First-principles data

| crystal | space group | functional | result |
|---|---|---|---|
| Ca2La4Sb3N2 | I4/mmm | r2SCAN+rVV10 | calcium 3d density of states at the Fermi energy per eV per calcium atom 0.048; lanthanum 5d density of states at the Fermi energy per eV per lanthanum atom 0.55; lanthanum 4f density of states at the Fermi energy per eV per lanthanum atom 0.049; antimony 5s density of states at the Fermi energy per eV per antimony atom 0.003; antimony 5p density of states at the Fermi energy per eV per antimony atom 0.12; nitrogen 2p density of states at the Fermi energy per eV per nitrogen atom 0.029 |
| CaSbTe₂ | No. 123 | r2SCAN+rVV10 | calcium 3d density of states at the Fermi energy per eV per calcium atom 0.020; antimony 5s density of states at the Fermi energy per eV per antimony atom 0.024; antimony 5p density of states at the Fermi energy per eV per antimony atom 0.92; tellurium 5s density of states at the Fermi energy per eV per tellurium atom 0.031; tellurium 5p density of states at the Fermi energy per eV per tellurium atom 0.14 |
| Ca₃Ni₂Zn₉ | No. 71 | r2SCAN | calcium 3d density of states at the Fermi energy per eV per calcium atom 0.54; nickel 3d density of states at the Fermi energy per eV per nickel atom 0.59; zinc 3d density of states at the Fermi energy per eV per zinc atom 0.008 |
| Mg₂PtCu | No. 123 | r2SCAN | platinum 5d density of states at the Fermi energy per eV per platinum atom 0.28; copper 3d density of states at the Fermi energy per eV per copper atom 0.057 |
| Mg₈Ir₂Bi | No. 8 | r2SCAN | iridium 5d density of states at the Fermi energy per eV per iridium atom 0.35; bismuth 6s density of states at the Fermi energy per eV per bismuth atom 0.024; bismuth 6p density of states at the Fermi energy per eV per bismuth atom 0.30 |
| RhSn₂ | No. 64 | r2SCAN | rhodium 4d density of states at the Fermi energy per eV per rhodium atom 0.33; tin 5s density of states at the Fermi energy per eV per tin atom 0.052; tin 5p density of states at the Fermi energy per eV per tin atom 0.20 |
| La₂Pd₄Zn₃Ga | No. 115 | r2SCAN | lanthanum 5d density of states at the Fermi energy per eV per lanthanum atom 1.00; lanthanum 4f density of states at the Fermi energy per eV per lanthanum atom 0.11; palladium 4d density of states at the Fermi energy per eV per palladium atom 0.20; zinc 3d density of states at the Fermi energy per eV per zinc atom 0.010; gallium 4s density of states at the Fermi energy per eV per gallium atom 0.053; gallium 4p density of states at the Fermi energy per eV per gallium atom 0.89 |
| LaMoRuP₂ | No. 119 | r2SCAN | lanthanum 5d density of states at the Fermi energy per eV per lanthanum atom 0.49; lanthanum 4f density of states at the Fermi energy per eV per lanthanum atom 0.11; molybdenum 4d density of states at the Fermi energy per eV per molybdenum atom 1.26; ruthenium 4d density of states at the Fermi energy per eV per ruthenium atom 0.72; phosphorus 3p density of states at the Fermi energy per eV per phosphorus atom 0.19 |
| RuPd | No. 129 | r2SCAN | ruthenium 4d density of states at the Fermi energy per eV per ruthenium atom 1.14; palladium 4d density of states at the Fermi energy per eV per palladium atom 0.66 |
| Re₂Al | No. 139 | r2SCAN | rhenium 5d density of states at the Fermi energy per eV per rhenium atom 0.56; aluminum 3p density of states at the Fermi energy per eV per aluminum atom 0.10 |
| Sr8RuIr3O16 | I-4 | r2SCAN | strontium 4d density of states at the Fermi energy per eV per strontium atom 0.005; ruthenium 4d density of states at the Fermi energy per eV per ruthenium atom 0.060; iridium 5d density of states at the Fermi energy per eV per iridium atom 0.23; oxygen 2p density of states at the Fermi energy per eV per oxygen atom 0.023 |
| K2Cu2MgSe4 | C2/m | r2SCAN | copper 3d density of states at the Fermi energy per eV per copper atom 0.79; selenium 4p density of states at the Fermi energy per eV per selenium atom 1.01 |
| LaPd₂SnAs | No. 129 | r2SCAN | lanthanum 5d density of states at the Fermi energy per eV per lanthanum atom 0.73; lanthanum 4f density of states at the Fermi energy per eV per lanthanum atom 0.091; palladium 4d density of states at the Fermi energy per eV per palladium atom 0.34; tin 5s density of states at the Fermi energy per eV per tin atom 0.043; tin 5p density of states at the Fermi energy per eV per tin atom 0.62; arsenic 4s density of states at the Fermi energy per eV per arsenic atom 0.072 |
| Sr₂MgIn | No. 123 | r2SCAN | strontium 4d density of states at the Fermi energy per eV per strontium atom 0.39; indium 5s density of states at the Fermi energy per eV per indium atom 0.021; indium 5p density of states at the Fermi energy per eV per indium atom 0.65 |
| La4MgGa2 | R-3m | r2SCAN | lanthanum 5d density of states at the Fermi energy per eV per lanthanum atom 1.27; lanthanum 4f density of states at the Fermi energy per eV per lanthanum atom 0.087; gallium 4s density of states at the Fermi energy per eV per gallium atom 0.031; gallium 4p density of states at the Fermi energy per eV per gallium atom 0.31 |
| Co₂MnSe₆ | No. 12 | r2SCAN+rVV10 | cobalt 3d density of states at the Fermi energy per eV per cobalt atom 0.56; manganese 3d density of states at the Fermi energy per eV per manganese atom 0.13; selenium 4p density of states at the Fermi energy per eV per selenium atom 0.34 |